| Formula | Symmetry | Theory | Atomic volume [Å³ per atom] |
|---|---|---|---|
| BaCuAs | #109 | DFT-HSE06 | 25.1 |